{"formula": "TiGa₃", "case": "slab cut parallel to the (100) plane, approximately 8 Å thick, with Al on the outermost Ga sites", "xc": "GGA-PBEsol", "E_vac − E_F [eV]": 4.44}
{"formula": "(110)-oriented Heusler NbRu₂Al surface", "case": "thickness t = 8.7 Å", "xc": "optB88-vdW", "E_vac − E_F [eV]": 4.81}
{"formula": "(112̄0)-oriented VTiCN surface", "sg": "R3m, No. 160", "case": "thickness t = 4.4 Å", "xc": "GGA-PBEsol", "E_vac − E_F [eV]": 4.02}
{"formula": "(100)-oriented Hf₃Ge₂ surface", "sg": "P4/mbm, No. 127", "case": "thickness t = 10.6 Å", "xc": "GGA-PBEsol", "E_vac − E_F [eV]": 3.91}
{"formula": "(0001)-oriented HfNi₃ surface", "sg": "P6₃/mmc, No. 194", "case": "thickness t = 8.6 Å", "xc": "RPBE", "E_vac − E_F [eV]": 4.22}
{"formula": "TaMoN2", "case": "(10-10) film, about 7 Å thick, with P for the outermost N", "xc": "PW91", "E_vac − E_F [eV]": 5.01}
{"formula": "MoReS4", "case": "sheet", "xc": "GGA-PBE", "E_vac − E_F [eV]": 4.45}
{"formula": "MnP", "sg": "Pnma", "case": "(100) surface, 10.4 Å film", "xc": "r²SCAN", "remark": "doubtful", "E_vac − E_F [eV]": 4.96}
{"formula": "(101)-oriented TiV₄Si₃ surface", "sg": "I4/mcm, No. 140", "case": "thickness t = 8.5 Å", "xc": "r²SCAN", "E_vac − E_F [eV]": 4.25}
{"formula": "(101)-oriented CuO surface", "sg": "P4₂/mmc, No. 131", "case": "thickness t = 7.7 Å", "xc": "GGA-PBE", "E_vac − E_F [eV]": 5.42, "experimental value": "CuO (C2/c): work function 5.34 eV (photoemission)"}
{"formula": "(111)-oriented Cu3Au-type PtCu₃ surface", "case": "thickness t = 4.3 Å", "xc": "GGA-PBEsol", "E_vac − E_F [eV]": 5.10}
{"formula": "(112̄0)-oriented AgCrSe₂ surface", "sg": "R3m, No. 160", "case": "thickness t = 7.5 Å", "xc": "GGA-PBE", "E_vac − E_F [eV]": 4.84}
{"formula": "(010)-oriented NbW₂Mo₂ surface", "sg": "Fmm2, No. 42", "case": "thickness t = 6.7 Å", "xc": "AM05", "E_vac − E_F [eV]": 4.43}
{"formula": "RuNi", "case": "slab cut parallel to the (110) plane, roughly 9 Å in thickness, a {100} face of the cubic parent, outermost ruthenium substituted with iron", "xc": "PW91", "E_vac − E_F [eV]": 4.04}
{"formula": "(110)-oriented ZrCd₂ surface", "sg": "I4/mmm, No. 139", "case": "thickness t = 4.4 Å", "xc": "GGA-PBEsol", "E_vac − E_F [eV]": 3.92}
{"formula": "Ta2NbGe6", "sg": "C222", "case": "(001) surface, 13.5 Å film", "xc": "vdW-DF-cx", "E_vac − E_F [eV]": 4.29}
{"formula": "nickeline (NiAs)", "case": "(112̄0)-oriented surface, thickness t = 3.6 Å", "xc": "LDA", "E_vac − E_F [eV]": 4.82}
{"formula": "(100)-oriented PdNiGeSi surface", "sg": "Pmn2₁, No. 31", "case": "thickness t = 6.9 Å", "xc": "GGA-PBEsol", "E_vac − E_F [eV]": 4.63}
{"formula": "(001)-oriented Ta₃GeSi₅ surface", "sg": "C2, No. 5", "case": "thickness t = 19.9 Å", "xc": "r²SCAN", "E_vac − E_F [eV]": 4.29}
{"formula": "(100)-oriented TiTa₂W₃ surface", "sg": "P2/m, No. 10", "case": "thickness t = 11.2 Å", "xc": "r²SCAN", "E_vac − E_F [eV]": 3.79}
{"formula": "(100)-oriented TiMo surface", "sg": "Cmmm, No. 65", "case": "thickness t = 6.3 Å", "xc": "r²SCAN", "E_vac − E_F [eV]": 3.61}
{"formula": "(001)-oriented HfNi₄As₂ surface", "sg": "P4₂/mnm, No. 136", "case": "thickness t = 9.4 Å", "xc": "revPBE", "E_vac − E_F [eV]": 4.21}
{"formula": "PdAs2", "sg": "C2/c", "case": "(001) surface, 8.0 Å film", "xc": "LDA", "E_vac − E_F [eV]": 4.95}
{"formula": "(111)-oriented alpha-Fe surface", "case": "thickness t = 7.2 Å", "xc": "GGA-PBEsol", "E_vac − E_F [eV]": 4.12, "experimental value": "work function 4.81 eV (bcc, single crystal, (111) face, photoemission)"}